compound & space group & theory & result \\
\hline
BaCaP$_{4}$O$_{12}$ & P2$_{1}$/c, #14 & r²SCAN & average second-order on-site IFC of Ba atoms 94 N/m; average second-order on-site IFC of Ca atoms 148 N/m; average second-order on-site IFC of P atoms 1035 N/m; average second-order on-site IFC of O atoms 383 N/m \\
ordered GaSb$_{0.75}$As$_{0.25}$ & I$\bar{4}$2m, #121 & r2SCAN+rVV10 & average second-order on-site IFC of Ga atoms 135 N/m; average second-order on-site IFC of Sb atoms 159 N/m; average second-order on-site IFC of As atoms 164 N/m \\
CaPdPt$_{2}$O$_{6}$ & Cmmm, #65 & r²SCAN & average second-order on-site IFC of Ca atoms 144 N/m; average second-order on-site IFC of Pd atoms 355 N/m; average second-order on-site IFC of Pt atoms 623 N/m; average second-order on-site IFC of O atoms 262 N/m \\
AgCuCr$_{4}$Se$_{8}$ & F$\bar{4}$3m, #216 & r²SCAN & average second-order on-site IFC of Ag atoms 93 N/m; average second-order on-site IFC of Cu atoms 72 N/m; average second-order on-site IFC of Cr atoms 139 N/m; average second-order on-site IFC of Se atoms 125 N/m \\
Sc6WO12 & R-3 & r²SCAN & average second-order on-site IFC of Sc atoms 244 N/m; average second-order on-site IFC of W atoms 570 N/m; average second-order on-site IFC of O atoms 214 N/m \\
1T-palladium ditelluride & - & r2SCAN+rVV10 & average second-order on-site IFC of Pd atoms 146 N/m; average second-order on-site IFC of Te atoms 92 N/m \\
CsNO$_{3}$ (cesium nitrate) & P3$_{1}$, #144 & r²SCAN & average second-order on-site IFC of Cs atoms 31 N/m; average second-order on-site IFC of N atoms 930 N/m; average second-order on-site IFC of O atoms 365 N/m \\
AlTi$_{2}$VO$_{6}$ & P1, #1 & r2SCAN+U & average second-order on-site IFC of Al atoms 284 N/m; average second-order on-site IFC of Ti atoms 287 N/m; average second-order on-site IFC of V atoms 240 N/m; average second-order on-site IFC of O atoms 212 N/m \\
VSiF$_{6}$ & R$\bar{3}$, #148 & r2SCAN+U & average second-order on-site IFC of V atoms 239 N/m; average second-order on-site IFC of Si atoms 625 N/m; average second-order on-site IFC of F atoms 197 N/m \\
ZnMnGeO$_{4}$ & Pnma, #62 & r2SCAN+U & average second-order on-site IFC of Zn atoms 132 N/m; average second-order on-site IFC of Mn atoms 132 N/m; average second-order on-site IFC of Ge atoms 577 N/m; average second-order on-site IFC of O atoms 222 N/m \\
NaMg(SO$_{4}$)F·2H$_{2}$O & P2$_{1}$/m, #11 & r²SCAN & average second-order on-site IFC of Na atoms 45 N/m; average second-order on-site IFC of Mg atoms 195 N/m; average second-order on-site IFC of H atoms 270 N/m; average second-order on-site IFC of S atoms 1247 N/m; average second-order on-site IFC of O atoms 435 N/m; average second-order on-site IFC of F atoms 119 N/m \\
RbNbO3 & P-1 & r²SCAN & average second-order on-site IFC of Rb atoms 39 N/m; average second-order on-site IFC of Nb atoms 568 N/m; average second-order on-site IFC of O atoms 216 N/m \\